r2SCAN+rVV10 gives chalcopyrite ZnSnAs2 (space group I-42d) an energy above hull of 0.0 meV/atom, a cohesive energy of 3.07 eV/atom, a density of 5.55 g/cm³ and a formation energy with spin-orbit coupling of -0.247 eV/atom. Experiment gives it a density of 5.53 g/cm³ (chalcopyrite, pycnometric) and a formation enthalpy of -58.6 kJ/mol. r2SCAN meta-GGA gives the (103) Ir2Ti2La surface (space group I4/mmm, #139) (Ti-terminated, with Ir beneath) a surface energy of 1.7 J/m². r2SCAN meta-GGA gives the (10-10) Ti2RhSr3O9 surface (space group P-3m1, #164) (terminated by half a layer of O, with SrTiO, 2 O and SrRhO beneath) a tensile surface stress averaged over directions of 0.5 N/m. HSE06 hybrid DFT gives the (11-20) face of beryllium sulfide (BeS) (space group P63mc, #186) (BeS-terminated, with BeS beneath, from the bulk band edges) an electron affinity of 2.9 eV. r2SCAN+rVV10 gives the (130) SnSr4Se5 surface (space group I4, #79) (SnSr4Se5-terminated, with SnSr4Se5 beneath) an outer atoms move out from slab middle (Se) of 0.00 Å, an outer atoms move out from slab middle (Sr) of -0.06 Å and an outer atoms move out from slab middle (Sn) of -0.18 Å. HSE06 hybrid DFT gives an O vacancy in Hf2BaO5 (space group C2/m, #12) (site 4i at 0.3 0 0.62) (remark: further charges may be stable) a transition level above valence band (+2/+1) of 3.54 eV, a transition level below conduction band (+2/+1) of 1.57 eV, a transition level above valence band (+1/0) of 4.35 eV and a transition level below conduction band (+1/0) of 0.76 eV. r2SCAN meta-GGA gives the (100) Al5Rh6Mg surface (space group Immm, #71) (Al5Rh6Mg-terminated, with Al5Rh6Mg beneath) an outer atoms move out from slab middle (Mg) of 0.27 Å, an outer atoms move out from slab middle (Rh) of -0.08 Å and an outer atoms move out from slab middle (Al) of 0.00 Å. HSE06 hybrid DFT gives diffusion of interstitial Co in gallium arsenide (GaAs) (q=+1, unpaired electrons: 2) (remark: The search reached its limit of time before it had tried every likely hop, so a lower path is likelier than usual) a migration barrier (in all three dimensions) of 0.61 eV. r2SCAN with HSE06 band edges predicts that interstitial Pd in 4H-SiC (space group P63mc) (in the growth that favours it most) (remark: further charges may be stable) has a formation energy with Fermi level at valence band top (charge +4) of 7.74 eV, a formation energy with Fermi level at valence band top (charge +3) of 7.20 eV, a formation energy with Fermi level at valence band top (charge +2) of 7.08 eV, a formation energy with Fermi level at valence band top (charge +1) of 7.49 eV and a formation energy with Fermi level at valence band top (charge 0) of 8.65 eV. r2SCAN+rVV10 gives a neutral H vacancy in C3H5NO2SZn (space group P212121, #19) (site 4a at 0.16 0.82 0.94, H-rich) a defect formation energy of 1.6 eV. r2SCAN with HSE06 band edges gives a F vacancy in CuCaSF (space group P4/nmm, #129) a unpaired electrons (charge +1) of 0.00 and a unpaired electrons (charge 0) of 1. r2SCAN with HSE06 band edges predicts that Sr on Ag's site in AgCu2PS4 (space group Pmn21) has a unpaired electrons (charge +1) of 0.00, a unpaired electrons (charge 0) of 1 and a unpaired electrons (charge -1) of 0.00. r2SCAN+rVV10 with HSE06 band edges gives Te vacancy in SrCa3Te4 (space group Cmmm) (site 4i at 0 0.25 0, in the growth that favours it most) (remark: further charges may be stable) a formation energy with Fermi level in mid gap of -0.01 eV. r2SCAN+rVV10 gives the (001) face of silver dicyanamide (AgC2N3) (space group Pnma, #62) (N-terminated, with CN and AgC beneath) an outer atoms move out from slab middle (N) of -0.02 Å. r2SCAN with HSE06 band edges gives a Zn vacancy in barium zinc fluoride (BaZnF4) (space group Cmc21, #36) (in the growth that favours it most) (remark: further charges may be stable) a formation energy with Fermi level in mid gap of -1.83 eV. r2SCAN with HSE06 band edges predicts that N on the S site in strontium trisulfide (SrS3) (space group P-421m, #113) (site 4e at 0.18 0.68 0.47, in the growth that favours it most) has a formation energy with Fermi level in mid gap of 3.05 eV. r2SCAN with HSE06 band edges predicts that O on the F site in barium hexafluorogermanate (BaGeF6) (space group R-3m, #166) has a transition level above valence band (+2/+1) of 0.70 eV, a transition level below conduction band (+2/+1) of 7.87 eV, a transition level above valence band (+1/0) of 1.39 eV, a transition level below conduction band (+1/0) of 7.18 eV, a transition level above valence band (0/-1) of 4.30 eV and a transition level below conduction band (0/-1) of 4.27 eV. r2SCAN meta-GGA predicts that the (0001) face of molybdenum dinitride (MoN2) (space group P-6m2, #187) (N-terminated, with Mo beneath) has a work function of 6.7 eV. r2SCAN meta-GGA predicts that the (10-11) surface of δ′-NbN (space group P63/mmc) (ending in half a plane of N over Nb) has a surface energy of 2.4 J/m². r2SCAN meta-GGA predicts that the (100) TiHf3Si4 surface (space group Pm, #6) (TiSi-terminated, with Si beneath) has a work function of 4.0 eV. r2SCAN with HSE06 band edges gives C on the O site in zirconium pyrophosphate (ZrP2O7) (space group Pnnm, #58) (site 2c at 0 0.5 0, in the growth that favours it most) (remark: further charges may be stable; The perfect crystal gains by a distortion that a defect or a carrier set off in another calculation, so it is probably unstable at 0 K, and these numbers are for the undistorted form) a formation energy with Fermi level in mid gap of 3.39 eV. HSE06 hybrid DFT gives H at an interstitial site in Ge4Se3S (space group P-1, #2) a transition level above valence band (+1/-1) of 0.86 eV and a transition level below conduction band (+1/-1) of 0.60 eV. HSE06 hybrid DFT gives an Ag vacancy in AgBaSb (space group P63/mmc, #194) a transition level above valence band (0/-1) of 0.00 eV and a transition level below conduction band (0/-1) of 0.51 eV. r2SCAN meta-GGA gives dilute-limit Zr incorporation in Pd2Mg5 (space group P63/mmc, #194) (remark: it replaces Mg) a heat of solution at saturation of 0.36 eV and a change of volume of 4.8 Å³ per solute atom. r2SCAN+rVV10 with HSE06 band edges gives the Er self-interstitial in spinel MgEr2Se4 (in the growth that favours it most) (remark: further charges may be stable) a formation energy with Fermi level in mid gap of -0.77 eV. HSE06 hybrid DFT predicts that the (110) ZnCd3Te4 surface (space group I-42m, #121) (Te-terminated, with 2 Cd beneath, from the bulk band edges) has an electron affinity of 4.0 eV. r2SCAN+rVV10 predicts that Zr5P2Te4 (space group R-3m, #166) has an exfoliation energy of 23.5 meV/Å², an exfoliation energy of 27 meV/atom, a layer states at Fermi level of 0.25 per eV per atom, a layer work function of 5.31 eV and a layer thickness between outermost nuclei of 17.23 Å. r2SCAN with HSE06 band edges gives Li on Zn's site in kesterite Cu2ZnGeS4 (space group I-4) (in the growth that favours it most) a formation energy with Fermi level in mid gap of 0.05 eV. HSE06 hybrid DFT gives F on the Te site in Cd3Te2Se (space group Cc, #9) (site 4a at 0.38 0.25 0.64) (remark: further charges may be stable) a transition level above valence band (+1/-1) of 1.45 eV and a transition level below conduction band (+1/-1) of 0.02 eV. r2SCAN+rVV10 predicts that the (11-20) surface of Ba3GdInS6 (space group R-3c) (ending in 2 Ba over 2 S) has a moment within spheres of topmost atoms (Gd) of 6.97 μB. HSE06 hybrid DFT predicts that a chemically disordered alloy of Cd0.25Zn0.75GeP2 (space group I-42d, #122) has a gaps to the conduction edge at other points (zone-boundary point k = (0.5, 0.5, 0)) of 1.98 eV. r2SCAN meta-GGA gives a random alloy of Hf0.5V0.5N (space group Fm-3m) an energy of formation of -1.6 eV per atom.